Simulation summary

crystal  space group  system  functional  result
trigonal InSiO3  P-31m  vacancy on the In sublattice  HSE06  transition level above valence band (-1/-2) 2.27 eV; transition level below conduction band (-1/-2) 2.09 eV; transition level above valence band (-2/-3) 3.33 eV; transition level below conduction band (-2/-3) 1.02 eV
Rb2SbB3O8  P21/c  Be on B's site, site 4e at 0.1 0.17 0.71  r2SCAN with HSE06 band edges  transition level above valence band (+1/0) 0.33 eV; transition level below conduction band (+1/0) 5.35 eV; transition level above valence band (0/-1) 1.65 eV; transition level below conduction band (0/-1) 4.02 eV